First-principles data

| Crystal | System | Theory | Smallest Cl–Si–N valence angle [deg] | Largest angle subtended at Si by Cl and N [deg] | Angle between two Si–N bonds [deg] |
|---|---|---|---|---|---|
| gaseous SiCl3(Me-amd)⁻ | doublet, anion of: trichloro(N,N'-dimethylacetamidinato)silane | ωB97X-D3(BJ) | 93 | 164 | 73 |